Q: What does SOGGA give for AlB2N3 in I-4m2 (-0.5% biaxial strain in the (001) plane)?
A: The strain-induced change in total energy is 0.773 meV/atom and the mean biaxial stress (tension positive) is -3.135 GPa.

Task: estimate the PET-OMat-S (machine-learned potential) result for NiPt2YB in #123.
Answer: heat of formation -0.66 eV/atom

Task: estimate the HSEsol+SOC result for Ag2Au in I4/mmm (+3% biaxial strain in the (001) plane, other dimensions held).
Answer: density of states within about 0.2 eV of the Fermi energy 0.208 states/eV per atom, Fermi velocity averaged over the Fermi surface 13.58 10⁵ m/s, strain-induced change in total energy 23.76 meV/atom and mean biaxial stress (tension positive) 6.905 GPa

Q: What does LDA give for nickel pyroarsenate in #12 (P = 15 GPa)?
A: The magnetization M is 0.36 μB per atom.

Q: What does r2SCAN+SOC give for Bi2CuLa in #129 (remark: doubtful)?
A: The density of states within about 0.2 eV of the Fermi energy is 0.312 states/eV per atom.

Task: estimate the r²SCAN result for ZrSi2C3 in Imm2.
Answer: unit-cell edge length a 3.212 Å, b-axis lattice constant 9.925 Å, c lattice constant 4.569 Å, density ρ 4.183 g/cc and ⟨dNN⟩ 1.930 Å

Q: What does LDA give for Zn2HgAsI3 in Pm?
A: The mean atomic volume is 32.2 Å³/atom.

Task: estimate the GGA-PBEsol result for K2ZnCdSTe2 in Cm.
Answer: mean electronic dielectric constant ε∞ 5.996 and orientationally averaged refractive index in the long-wavelength limit 2.449